Calculated properties

Task: estimate the r2SCAN result for CrB-type ZrSi.
Answer: optical absorption per unit volume of a small spherical particle in water between 400 and 700 nm 14 μm²/μm³ and optical absorption per unit volume of a small spherical particle in water between 700 and 1350 nm 5.5 μm²/μm³

Task: estimate the HSE06 result for Li2BaSbH (Cmcm).
Answer: calculated electronic band gap 1.26 eV

Q: What does r2SCAN+rVV10 shifted to the HSE06 gap give for RbMgBi (P4/nmm)?
A: The calculated excess of the optical onset over the energy gap is 0.14 eV, the threshold energy for direct absorption of 10 per micrometer is 2.26 eV, the coefficient of direct absorption for 589 nm light is 7.5 per μm and the photovoltaic efficiency limit of a 0.5 μm film from direct optical transitions is 26.0 %.

Measurements on SnI4 (cubic, Pa-3) find a refractive index of 2.106 (at 589 nm).
Task: estimate the r2SCAN+rVV10 shifted to the HSE06 gap result for SnI4 (P-43m).
Answer: zero-frequency electronic refractive index 2.16, high-frequency relative permittivity 4.67, refractive index at 589 nm 2.33, threshold energy for direct absorption of 1 per micrometer 1.72 eV, calculated excess of the optical onset over the energy gap 0.05 eV and threshold energy for direct absorption of 10 per micrometer 3.05 eV

Task: estimate the r2SCAN result for Y4Mg3 (I4/mmm).
Answer: volume magnetization μ0M 0.15 T and spin polarization P at the Fermi energy -41 %

Q: What does r2SCAN+rVV10 give for Y2BiSb (R-3m)?
A: The per-atom electron population of the occupied Y(4d) states is 1.9, the per-atom electron population of the occupied Bi(6s) states is 1.6, the normalized first moment of the occupied Bi 6s projected density of states about EF is -10.78 eV, the per-atom electron population of the occupied Bi(6p) states is 3.9, the normalized first moment of the occupied Bi 6p projected density of states about EF is -2.19 eV and the per-atom electron population of the occupied Sb(5s) states is 1.5.

Task: estimate the HSE06 result for charge-disproportionated CaFeO3.
Answer: calculated minimum direct energy gap 0.68 eV

Task: estimate the r2SCAN result for La6PtO12 (R-3).
Answer: volume 16.1 Å3/atom